DFT results

A Ga atom (bonded to 4 O; to 5 O without the defect; 3.88 Å from the defect) at an O vacancy holding two H (charge +2; as one H on metal and a hydroxyl; the missing O was bonded to 2 In and 1 Ga; nearest metals Ga at 1.9 Å, In at 2.0 Å, In at 2.3 Å, Ga at 3.3 Å and Zn at 3.6 Å) in a-InGaZnO₄ obtained at a quenching rate of 3 K ps⁻¹ was studied in r2SCAN (remark: not checked against measurements; a learned potential made the glass; without the cell's charged background, about 0.2 eV higher per unit of positive charge; with the core hole its sign may differ), where its initial-state Ga 1s core-level binding energy shift relative to the Ga average in the defect-free film equals 0.29 eV and its defect-induced initial-state shift in the Ga 1s binding energy of the same atom equals -0.03 eV.